Simulation summary

Compound & System & Theory & Remark & Harmonic O-H stretch wavenumber [cm-1] & O-H bond length [Å] & Bader charge of H [e] \\
\hline
hydrogen interstitial (H_i) in amorphous In-Nb oxide with In:Nb = 5:1 & charge state -1, hydroxyl group, O–In bonds 2.22 and 2.27 Å, O–Nb bond 2.26 Å, nearest H···O contact 1.72 Å & DFT-r2SCAN & a learned potential made the glass; this method's wavenumbers just missed their lab check & 3410 & 0.979 & 0.61 \\
interstitial H in amorphous In-Si oxide (In:Si = 14:1) & charge -1, as a hydroxyl whose O is bonded to In at 2.21 Å, In at 2.31 Å, with the next O 1.51 Å from H & DFT-r2SCAN & a learned potential made the glass; this method's wavenumbers just missed their lab check & 2699 & 1.015 & 0.61 \\
hydrogen interstitial (H_i) in a-In-Ga-Sn-O with In:Ga:Sn = 4:1:1 & charge state -1, H forms a hydroxyl on an O with one Sn (2.18 Å) and two In neighbours (2.28, 2.58 Å), nearest other O 2.12 Å from H & DFT-r2SCAN & a learned potential made the glass; this method's wavenumbers just missed their lab check & 3647 & 0.971 & 0.59 \\
interstitial H in amorphous In-Sn oxide (In:Sn = 1:1) & charge +1, as a hydroxyl whose O is bonded to In at 2.10 Å, Sn at 2.34 Å, In at 2.35 Å, with the next O 1.92 Å from H & DFT-r2SCAN & a learned potential made the glass; this method's wavenumbers just missed their lab check & 3586 & 0.974 & 0.61 \\